Calculated properties

We ran r²SCAN on Mg4P6N12Te [P6_3mc] and found that its net magnetization is 0.00 μB/atom.
When TaW2B [Pmmn] is calculated with r²SCAN, the net magnetization is 0.00 μB/atom.
When Al5Se8 [F-43m] is calculated with r2SCAN+rVV10, the net magnetization is 0.00 μB/atom.
We ran r2SCAN+rVV10 on Hf2Pt2InSb [I-42d] and found that its net magnetization is 0.00 μB/atom.
We ran r2SCAN+rVV10 on CdI [P6_3/mmc] and found that its net magnetization is 0.00 μB/atom.
We ran r²SCAN on Cs2BaPbF6 [P2_1/c] and found that its net magnetization is 0.00 μB/atom.
We ran r²SCAN on Fe3Co2NiSi2 [P-4m2] and found that its net magnetization is 1.42 μB/atom.
When Cu3Sn4 [R-3m] is calculated with r²SCAN, the net magnetization is 0.00 μB/atom.
When CaGa4As4 [P-3m1] is calculated with r²SCAN, the net magnetization is 0.00 μB/atom.
We ran HSE on Cs3TaO2(O2)2 [Fmm2] and found that its net magnetization is 0.00 μB/atom.
When NdHf3S6 [I41/amd] is calculated with r²SCAN (remark: 4f moments left out), the net magnetization is 0.00 μB/atom.
When BaLa2Si2S2 [R-3m] is calculated with r²SCAN, the net magnetization is 0.00 μB/atom.